Au1 Cu3 Mg4 (space group P4/mmm)
functional: GGA-PBEsol
V/N: 15.6 Å^3/atom